| Compound | Space group | Theory | Result |
|---|---|---|---|
| BaAg<sub>4</sub>Sn | F-43m | r2SCAN meta-GGA | real permittivity ε′ at 633 nm -16; optical dielectric constant (imaginary part, 633 nm) 40 |
| Rb<sub>2</sub>Au(HF<sub>2</sub>)F<sub>4</sub> | I4/mmm | r2SCAN shifted to the HSE06 gap | direct absorption onset at α = 1 μm⁻¹ 4.71 eV; calculated excess of the optical onset over the energy gap 0.65 eV; direct absorption onset at α = 10 μm⁻¹ 5.20 eV; α at 589 nm (direct transitions only) 0.00 per μm; maximum theoretical PV efficiency for a 0.5-micrometer-thick absorber (direct absorption only) 0.0 % |